DFT results

TaTiSi₄ [P2₁/m, No. 11], (010) surface plane, slab thickness = 5.4 Å
functional: LDA
remark: doubtful: it includes the strain energy of another functional's geometry
E_surf: 1.94 J/m2

FeCo₃ [Pm-3m, No. 221], (111) surface plane, slab thickness = 8.0 Å
functional: GGA-PBE
remark: doubtful: it includes the strain energy of another functional's geometry
E_surf: 2.14 J/m2

rock-salt NbC [Fm-3m, No. 225], (001) surface plane, slab thickness = 9.0 Å
functional: GGA-PBEsol
remark: doubtful: it includes the strain energy of another functional's geometry
E_surf: 1.71 J/m2
experiment: NbC (Fm-3m): mean surface energy = 2.35 J/m²

Ru2NiAl3 [Cmmm], (100) surface, 6.2 Å film
functional: GGA-PBE
remark: doubtful: it includes the strain energy of another functional's geometry
E_surf: 2.23 J/m2

Al₂NP [P3m1, No. 156], (11-20) surface plane, slab thickness = 6.9 Å
functional: GGA-PBE
E_surf: 0.39 J/m2

NiPdFe [Imm2, No. 44], (010) surface plane, slab thickness = 7.0 Å
functional: BLYP
remark: doubtful: it includes the strain energy of another functional's geometry
E_surf: 1.62 J/m2

NiPd₂IrGe₂ [P2₁/m, No. 11], (010) surface plane, slab thickness = 5.7 Å
functional: SevenNet-0 (machine-learned potential)
E_surf: 1.32 J/m2

SnS [Pnma], (010) surface, 6.0 Å film
functional: LDA
E_surf: 0.60 J/m2

C14 Al₂Hf, (10-10) surface plane, slab thickness = 4.5 Å
functional: PET-MAD-S 1.6 (machine-learned potential)
E_surf: 1.86 J/m2

t-ZrO₂, (101) surface plane, slab thickness = 5.9 Å
functional: r²SCAN
E_surf: 1.21 J/m2
experiment: ZrO2 (tetragonal, P42/nmc): mean surface energy = 0.9 J/m² (powder, nanostructure, surface enthalpy, nanocrystalline, area from XRD crystallite size, oxide melt solution calorimetry)

rutile SnO₂ [P4₂/mnm, No. 136], (001) surface plane, slab thickness = 4.9 Å
functional: optB86b-vdW
remark: doubtful: it includes the strain energy of another functional's geometry
E_surf: 2.31 J/m2

FeB-type HfSi [Pnma], (001) surface, 15.6 Å film
functional: GGA-PBEsol
E_surf: 2.60 J/m2

NbTiO₄ [I-4m2, No. 119], (100) surface plane, slab thickness = 5.9 Å
functional: LDA
remark: doubtful: it includes the strain energy of another functional's geometry
E_surf: 1.02 J/m2

TaWSi4 [C2/m], (100) surface, 4.0 Å film
functional: GGA-PBEsol
E_surf: 2.41 J/m2

fcc Cu, (111) surface plane, slab thickness = 10.3 Å
functional: GGA-PBEsol
E_surf: 1.67 J/m2
experiment: Cu (Fm-3m): mean surface energy = 1.75 J/m² (in ultra high vacuum or helium)

BiZn [Pbca, No. 61], (001) surface plane, slab thickness = 4.1 Å
functional: r²SCAN
remark: doubtful: it includes the strain energy of another functional's geometry
E_surf: 0.29 J/m2